* orthorhombic BeCdSe$_{2}$ in Pmc2$_{1}$: SevenNet-l3i5 (machine-learned potential) (remark: without LO-TO splitting) highest-frequency Γ mode without LO–TO splitting 523 cm^-1
* monoclinic CaY$_{3}$Bi$_{4}$ in P2/c: MACE-MPA-0 (machine-learned potential) (remark: without LO-TO splitting) highest-frequency Γ mode without LO–TO splitting 163 cm^-1
* rhombohedral Zr$_{2}$TaMoC$_{4}$ in R3m: SevenNet-l3i5 (machine-learned potential) (remark: without LO-TO splitting) highest-frequency Γ mode without LO–TO splitting 681 cm^-1
* monoclinic Sc$_{6}$GeSe$_{2}$S$_{3}$ in C2/m: PET-OMat-S (machine-learned potential) (remark: without LO-TO splitting) highest-frequency Γ mode without LO–TO splitting 306 cm^-1
* hexagonal Ba$_{2}$SrAu$_{6}$ in P6/mmm: GGA-PBEsol (remark: without LO-TO splitting) highest-frequency Γ mode without LO–TO splitting 134 cm^-1
* trigonal Mo$_{3}$RuCo$_{2}$Si$_{3}$ in P3m1: GGA-PBEsol (remark: without LO-TO splitting) highest-frequency Γ mode without LO–TO splitting 349 cm^-1
* In2PSb in Cm: PET-OMat-S (machine-learned potential) (remark: without LO-TO splitting) highest-frequency Γ mode without LO–TO splitting 291 cm^-1
* tetragonal Ti$_{4}$CuGa$_{5}$ in P4/m: GGA-PBEsol (remark: without LO-TO splitting) highest-frequency Γ mode without LO–TO splitting 279 cm^-1